Calculated properties

Calculations on the (110) surface of Sr2Fe2O5 in Ima2 (ending in half a plane of Fe over SrO, from the bulk band edges) with r²SCAN+U yield a conduction band minimum below the vacuum level of 1.90 eV.